* IrO3 (P6322), (10-10) surface, ending in half a plane of O over IrO2: DFT (r2SCAN) mean in-plane tensile surface stress -0.7 N/m